DFT results

vdW-DF3-opt1 predicts that a slab cut parallel to the (001) plane of InSn2 (about 7 Å thick, with antimony in place of the outermost tin) (remark: doubtful) has a N(E) within ~0.2 eV of E_F of 0.798 states/eV per atom. PBEsol predicts that a (100) slab of Ca3Hf2TaN6 (No. 12) (20.8 Å thick layer) has a N(E) within ~0.2 eV of E_F of 0.156 states/eV per atom. TASK gives Nb5In (P4/mmm) a N(E) within ~0.2 eV of E_F of 0.717 states/eV per atom. r²SCAN+D3(BJ) gives TaW6 (R-3) a N(E) within ~0.2 eV of E_F of 0.349 states/eV per atom.